First-principles data

a Pbcn Hf₀.₅Zr₀.₅O₂ (111) slab in vacuum (5 cation layers) (indexed on a 4.9 × 5.7 × 5.2 Å cell, Hf and Zr in alternate planes, with 2 H2O taken up on each face per 48 Å² cell) was studied in one-shot HSE06 on r²SCAN+rVV10 orbitals and geometries (remark: not checked against measurements; sensitive to the arrangement of H), where its ionisation potential shift relative to the clean slab (measured from the bulk valence band maximum, averaged over the two faces) equals 0.00 eV.
Within one-shot HSE06 on r²SCAN+rVV10 orbitals and geometries, a free-standing (111) film of 8 cation layers cut from polar orthorhombic (Pca21) ZrO2 (polar axis c, with 1 × (OH⁻ added on the positive face and H⁺ added on the negative face) per 46 Å² cell) (remark: not checked against measurements; sensitive to the arrangement of H) is found to have an ionisation potential shift relative to the clean slab (measured from the bulk valence band maximum, averaged over the two faces) of -0.76 eV.
Within one-shot HSE06 on r²SCAN+rVV10 orbitals and geometries, a free-standing (101) film of 5 cation layers cut from tetragonal (P42/nmc) HfO2 (indexed on a 3.6 × 3.6 × 5.2 Å cell, with 4 H2O taken up on each face per 45 Å² cell) (remark: not checked against measurements; it may have no barrier to the lower form; some molecules are loosely bound and turn easily; sensitive to the arrangement of H; only metastable) is found to have an ionisation potential shift relative to the clean slab (measured from the bulk valence band maximum, averaged over the two faces) of -1.30 eV.
a freestanding anatase (I41/amd) TiO₂ (101) slab with 4 cation layers (2×1 cell, with 1 H2O taken up on each face per 39 Å² cell) was studied in one-shot HSE06 on r²SCAN+rVV10 orbitals and geometries (remark: not checked against measurements; sensitive to the arrangement of H), where its ionisation potential shift relative to the clean slab (measured from the bulk valence band maximum, averaged over the two faces) equals -0.55 eV.